With HSE06, we obtain for an aluminum–fluorine defect pair (Al_Si–F_O) in sinoite (disilicon dinitride oxide) a metastable charge-state transition level (0/−1) referenced to the VBM of 5.64 eV, a metastable charge-state transition level (0/−1) under the CBM of 0.97 eV, a metastable charge-state transition level (−1/−2) referenced to the VBM of 4.13 eV and a metastable charge-state transition level (−1/−2) under the CBM of 2.47 eV.